V6MnSi (Pm-3)
functional: r2SCAN meta-GGA
K0: 172 GPa

cubic Mn3Mo3C (Fd-3m)
functional: r2SCAN, with independent particles
k (film, λ = 193 nm): 2.43
refractive index n of the film at 193 nm: 1.52
thickness giving an optical density (OD) of 3 at a wavelength of 193 nm: 45 nm

tetragonal IrHf3 (I-42m)
functional: r2SCAN+rVV10
signed spin polarisation of the current (majority +, minority −): -2 %
rms electron velocity at the Fermi level: 1.61 10⁵ m/s
lowest Drude plasma frequency in any crystal direction: 1.53 eV
resistivity–mean free path product: 25.9 10⁻¹⁶ Ω m²
resistivity–mean free path product along the most favorable axis: 16.9 10⁻¹⁶ Ω m²
ρ × λ (worst-case axis): 35.4 10⁻¹⁶ Ω m²

tetragonal Ta2Ce3N6(103) slab (I4/mmm)
functional: r2SCAN meta-GGA
electron work function: 2.87 eV